DFT results

We ran transition-state theory on r²SCAN+rVV10 on H2O adsorbed on a full inhibitor layer of butyltrihydroxysilane (bound by Si(nBu)(OH)3 → SiC4H11O3* + ½ H2; 5.4 per nm²) on clean W(110) surface (A = 1.48 nm² per cell) (remark: this method missed its lab check on layers' densities and losses; includes a rearrangement of the surface) and found that its Ea(molecular desorption, 250 °C) in the Arrhenius rate law is 0.49 eV, its log10 of the prefactor of molecular desorption in s⁻¹ at 250 °C is 16.9, its log10 of the rate constant for non-dissociative desorption in s⁻¹ at 150 °C is 11.0, its log10 of the rate constant for non-dissociative desorption in s⁻¹ at 250 °C is 12.2 and its log10 of the rate constant for non-dissociative desorption in s⁻¹ at 350 °C is 12.9. When tris(acetylacetonato)rhodium adsorbed on clean Ru(0001) surface (A = 1.57 nm² per cell) is calculated with transition-state theory on rev-vdW-DF2//r²SCAN+rVV10 (remark: this method missed its lab check on desorption; crowded by its periodic images; the adsorbed molecule has a nearly broken bond), the Ea(molecular desorption, 250 °C) in the Arrhenius rate law is 3.66 eV, the log10 of the rate constant for non-dissociative desorption in s⁻¹ at 150 °C is -21.1, the log10 of the rate constant for non-dissociative desorption in s⁻¹ at 250 °C is -12.7, the log10 of the rate constant for non-dissociative desorption in s⁻¹ at 350 °C is -7.1 and the log10 of the rate constant for non-dissociative desorption in s⁻¹ at 450 °C is -3.0. We ran transition-state theory on rev-vdW-DF2//r²SCAN+rVV10 on tris(acetylacetonato)ruthenium adsorbed on bare cubic TaN(100), distorted (1.54 nm² cell) (remark: not checked against measurements; a structure isn't fully relaxed; crowded by its periodic images; its electronic state is in doubt; the adsorbed molecule has a nearly broken bond; the ideal slab's distortion is peculiar to this cell) and found that its Ea(molecular desorption, 250 °C) in the Arrhenius rate law is 6.12 eV, its log10 of the rate constant for non-dissociative desorption in s⁻¹ at 150 °C is -47.7, its log10 of the rate constant for non-dissociative desorption in s⁻¹ at 250 °C is -33.8, its log10 of the rate constant for non-dissociative desorption in s⁻¹ at 350 °C is -24.3 and its log10 of the rate constant for non-dissociative desorption in s⁻¹ at 450 °C is -17.5. We ran transition-state theory on optB88-vdW//r²SCAN+rVV10 on methoxo(methyl)bis(methylcyclopentadienyl)hafnium adsorbed on TiN(111) with θ(O) = 1 at the next N sites and θ(H) = 1/3 on top of the O (A = 1.62 nm² per cell) (remark: not checked against measurements) and found that its Ea(molecular desorption, 250 °C) in the Arrhenius rate law is 1.30 eV, its log10 of the rate constant for non-dissociative desorption in s⁻¹ at 150 °C is 4.4, its log10 of the rate constant for non-dissociative desorption in s⁻¹ at 250 °C is 7.4, its log10 of the rate constant for non-dissociative desorption in s⁻¹ at 350 °C is 9.4 and its log10 of the rate constant for non-dissociative desorption in s⁻¹ at 450 °C is 10.8. We ran transition-state theory on r²SCAN+rVV10 on bis(acetylacetonato)dioxomolybdenum adsorbed on a full inhibitor layer of acetylacetone (enol) (bound by Hacac + OH* → C5H7O2* + H2O; 3.6 per nm²), less one molecule per cell, on OH-terminated amorphous Al2O3 (7.2 OH nm⁻²) (A = 1.11 nm² per cell) (remark: not checked against measurements; crowded by its periodic images; one patch of a glass that a learned potential made; the slab has a lower form; with estimated vibrations) and found that its Ea(molecular desorption, 250 °C) in the Arrhenius rate law is 0.98 eV, its log10 of the prefactor of molecular desorption in s⁻¹ at 250 °C is 18.6, its log10 of the rate constant for non-dissociative desorption in s⁻¹ at 150 °C is 6.8, its log10 of the rate constant for non-dissociative desorption in s⁻¹ at 250 °C is 9.1 and its log10 of the rate constant for non-dissociative desorption in s⁻¹ at 350 °C is 10.6. When HfCl4 adsorbed on a full inhibitor layer of (tert-butyl)(dimethylamino)dimethylsilane (bound by SiMe2(tBu)(NMe2) + H* → SiC6H15* + C2H7N; 2.1 per nm²), less one molecule per cell, on OH-terminated amorphous SiO2 (4.1 OH nm⁻²) (A = 1.45 nm² per cell) is calculated with transition-state theory on HSE06-D3(BJ)//r²SCAN+rVV10 (remark: not checked against measurements; one patch of a glass that a learned potential made; the slab has a lower form; with estimated vibrations), the Ea(molecular desorption, 250 °C) in the Arrhenius rate law is 1.25 eV, the log10 of the rate constant for non-dissociative desorption in s⁻¹ at 150 °C is 3.1, the log10 of the rate constant for non-dissociative desorption in s⁻¹ at 250 °C is 6.0 and the log10 of the rate constant for non-dissociative desorption in s⁻¹ at 350 °C is 7.9. When MoCl5 adsorbed on a full inhibitor layer of butanethiol (bound by BuSH → C4H9S* + ½ H2; 6.5 per nm²), less one molecule per cell, on clean NiAl(110) surface (A = 0.92 nm² per cell) is calculated with transition-state theory on r²SCAN+rVV10 (remark: not checked against measurements; each molecule is taken to wait as the bound ion; the adsorbed precursor is ionized, so this holds only at about one per cell; the reference layer relaxed to a lower form; with estimated vibrations), the Ea(molecular desorption, 400 °C) in the Arrhenius rate law is 1.54 eV, the log10 of the prefactor of molecular desorption in s⁻¹ at 400 °C is 16.8, the log10 of the rate constant for non-dissociative desorption in s⁻¹ at 250 °C is 2.0, the log10 of the rate constant for non-dissociative desorption in s⁻¹ at 400 °C is 5.3 and the log10 of the rate constant for non-dissociative desorption in s⁻¹ at 550 °C is 7.4. When tris(methylcyclopentadienyl)yttrium adsorbed on a full inhibitor layer of aniline (bound by aniline + OH* → C6H6N* + H2O; 4.2 per nm²), less one molecule per cell, on OH-terminated amorphous HfO2 (6.7 OH nm⁻²) (A = 1.19 nm² per cell) is calculated with transition-state theory on optB88-vdW//r²SCAN+rVV10 (remark: not checked against measurements; one patch of a glass that a learned potential made; with estimated vibrations), the Ea(molecular desorption, 250 °C) in the Arrhenius rate law is 1.12 eV, the log10 of the rate constant for non-dissociative desorption in s⁻¹ at 150 °C is 4.9, the log10 of the rate constant for non-dissociative desorption in s⁻¹ at 250 °C is 7.5 and the log10 of the rate constant for non-dissociative desorption in s⁻¹ at 350 °C is 9.2. We ran transition-state theory on optB88-vdW//r²SCAN+rVV10 on MoO2Cl2 adsorbed on a full inhibitor layer of (dimethylamino)trimethylsilane (bound by SiMe3(NMe2) → SiC5H14N* + ½ H2; 1.9 per nm²) on clean Cu(110) surface (A = 1.08 nm² per cell) (remark: not checked against measurements; with estimated vibrations) and found that its Ea(molecular desorption, 400 °C) in the Arrhenius rate law is 1.39 eV, its log10 of the rate constant for non-dissociative desorption in s⁻¹ at 250 °C is 3.8, its log10 of the rate constant for non-dissociative desorption in s⁻¹ at 400 °C is 6.8 and its log10 of the rate constant for non-dissociative desorption in s⁻¹ at 550 °C is 8.7. When MoO2Cl2 adsorbed on a full inhibitor layer of butanethiol (bound by BuSH → C4H9S* + ½ H2; 5.7 per nm²), less one molecule per cell, on clean Ir(111) surface (A = 1.59 nm² per cell) is calculated with transition-state theory on rev-vdW-DF2//r²SCAN+rVV10 (remark: not checked against measurements; the adsorbed precursor is ionized, so this holds only at about one per cell; with estimated vibrations), the Ea(molecular desorption, 400 °C) in the Arrhenius rate law is 0.67 eV, the log10 of the rate constant for non-dissociative desorption in s⁻¹ at 250 °C is 10.0, the log10 of the rate constant for non-dissociative desorption in s⁻¹ at 400 °C is 11.4 and the log10 of the rate constant for non-dissociative desorption in s⁻¹ at 550 °C is 12.3. When (dimethylamino)trimethylsilane adsorbed on bare β-Mo2N(001) (A = 1.44 nm² per cell) is calculated with transition-state theory on r²SCAN+rVV10 (remark: not checked against measurements; r2SCAN+rVV10's magnetism here may be an artefact; the slab has a lower form), the Ea(molecular desorption, 250 °C) in the Arrhenius rate law is 1.56 eV, the log10 of the prefactor of molecular desorption in s⁻¹ at 250 °C is 19.7, the log10 of the rate constant for non-dissociative desorption in s⁻¹ at 150 °C is 1.1, the log10 of the rate constant for non-dissociative desorption in s⁻¹ at 250 °C is 4.7, the log10 of the rate constant for non-dissociative desorption in s⁻¹ at 350 °C is 7.1 and the log10 of the rate constant for non-dissociative desorption in s⁻¹ at 450 °C is 8.8. We ran transition-state theory on optB88-vdW//r²SCAN+rVV10 on MoCl5 adsorbed on a full inhibitor layer of aniline (bound by aniline + OH* → C6H6N* + H2O; 4.9 per nm²) on (0001) facet of wurtzite-type ZnO bearing 5.6 bridging hydroxyl (OH) groups per square nanometer (A = 1.44 nm² per cell) (remark: not checked against measurements; the adsorbed precursor is ionized, so this holds only at about one per cell; the polar slab has an unscreened field; with estimated vibrations) and found that its Ea(molecular desorption, 400 °C) in the Arrhenius rate law is 0.88 eV, its log10 of the rate constant for non-dissociative desorption in s⁻¹ at 250 °C is 8.0, its log10 of the rate constant for non-dissociative desorption in s⁻¹ at 400 °C is 9.9 and its log10 of the rate constant for non-dissociative desorption in s⁻¹ at 550 °C is 11.1. We ran transition-state theory on optB88-vdW//r²SCAN+rVV10 on MoCl5 adsorbed on a full inhibitor layer of aniline (bound by aniline + OH* → C6H6N* + H2O; 3.3 per nm²) on hydroxylated hexagonal La2O3(0001), with 10.0 OH per nm² (1.20 nm² cell) (remark: not checked against measurements; the adsorbed precursor is ionized, so this holds only at about one per cell; the slab has a lower form; the surface has many forms, and lower ones may exist; with estimated vibrations) and found that its Ea(molecular desorption, 400 °C) in the Arrhenius rate law is 0.95 eV, its log10 of the rate constant for non-dissociative desorption in s⁻¹ at 250 °C is 7.4, its log10 of the rate constant for non-dissociative desorption in s⁻¹ at 400 °C is 9.4 and its log10 of the rate constant for non-dissociative desorption in s⁻¹ at 550 °C is 10.7. We ran transition-state theory on r²SCAN+rVV10 on MoCl5 adsorbed on a full inhibitor layer of (dimethylamino)trimethylsilane (bound by SiMe3(NMe2) → SiC5H14N* + ½ H2; 0.9 per nm²) on bare NiSi(010), in the setting Pnma, whose b is the shortest axis (1.13 nm² cell) (remark: not checked against measurements; the slab has a lower form; with estimated vibrations) and found that its Ea(molecular desorption, 400 °C) in the Arrhenius rate law is 3.92 eV, its log10 of the prefactor of molecular desorption in s⁻¹ at 400 °C is 17.5, its log10 of the rate constant for non-dissociative desorption in s⁻¹ at 250 °C is -20.3, its log10 of the rate constant for non-dissociative desorption in s⁻¹ at 400 °C is -11.8 and its log10 of the rate constant for non-dissociative desorption in s⁻¹ at 550 °C is -6.5. When tricarbonyl(trimethylenemethane)ruthenium adsorbed on a full inhibitor layer of (dimethylamino)trimethylsilane (bound by SiMe3(NMe2) → SiC3H9* + C2H6N*; 1.1 per nm²) on Mo(110), with half a layer of O in threefold hollows (2×1) (1.82 nm² cell) is calculated with transition-state theory on r²SCAN+rVV10 (remark: not checked against measurements; with estimated vibrations), the Ea(molecular desorption, 250 °C) in the Arrhenius rate law is 0.59 eV, the log10 of the prefactor of molecular desorption in s⁻¹ at 250 °C is 17.6, the log10 of the rate constant for non-dissociative desorption in s⁻¹ at 150 °C is 10.6, the log10 of the rate constant for non-dissociative desorption in s⁻¹ at 250 °C is 11.9 and the log10 of the rate constant for non-dissociative desorption in s⁻¹ at 350 °C is 12.8. We ran transition-state theory on optB88-vdW//r²SCAN+rVV10 on tetrakis(dimethylamido)hafnium adsorbed on a full inhibitor layer of butanal (bound by butanal → C4H7O* + ½ H2; 5.4 per nm²), less one molecule per cell, on bare Pt(111) (1.67 nm² cell) (remark: not checked against measurements; the reference layer relaxed to a lower form; with estimated vibrations) and found that its Ea(molecular desorption, 250 °C) in the Arrhenius rate law is 0.82 eV, its log10 of the rate constant for non-dissociative desorption in s⁻¹ at 150 °C is 9.3, its log10 of the rate constant for non-dissociative desorption in s⁻¹ at 250 °C is 11.2 and its log10 of the rate constant for non-dissociative desorption in s⁻¹ at 350 °C is 12.5.